- ScVAl4 (#216): r²SCAN bulk modulus 96 GPa
- ScBe (#221): r²SCAN bulk modulus 84 GPa
- NaNi3AlO8 (P-3m1): r2SCAN+rVV10 bulk modulus 89 GPa
- Be4AlPS4 (#82): r²SCAN bulk modulus 90 GPa
- HfTi2N3Cl3 (#13): r2SCAN+rVV10 bulk modulus 49 GPa
- LuC (Pm-3m): r²SCAN bulk modulus 92 GPa
- TiMnP (#62): r²SCAN bulk modulus 165 GPa
- ScNiIr2B (#127): r²SCAN bulk modulus 237 GPa
- KAuO2 (Immm): r2SCAN+rVV10 bulk modulus 40 GPa
- ScMgAg (P-62m): GGA-PBE bulk modulus 63 GPa
- WOsSi (#62): r²SCAN bulk modulus 306 GPa
- Li3BN2 (P42/mnm): GGA-PBE bulk modulus 70 GPa
- Gd2Zn6Ge3 (#189): r²SCAN bulk modulus 87 GPa
- LaIrGe (#109): r²SCAN bulk modulus 115 GPa
- TlNi3CoO8 (#166): r2SCAN+rVV10 bulk modulus 70 GPa
- TmIn3 (#221): GGA-PBE bulk modulus 55 GPa